First-principles data

| Formula | Space group | Method | Result |
|---|---|---|---|
| SrCaMgP2 | Cmc21 | r2SCAN+rVV10 | c-axis hole effective mass 0.27 mₑ; hole effective mass along [010] 1.2 mₑ; hole mass along the a-axis 1.5 mₑ |
| KCu2VS4 | Ama2 | r2SCAN meta-GGA | hole mass along the a-axis 1.3 mₑ; c-axis hole effective mass 1.3 mₑ; hole effective mass along [010] 3.5 mₑ |
| Li3NpO4 | I4/mmm | r2SCAN meta-GGA | m_h* (ab plane) 3.0 mₑ |
| K2AtBr | R-3m | r2SCAN+rVV10 | m_h* (ab plane) 1.6 mₑ; c-axis hole effective mass 34 mₑ |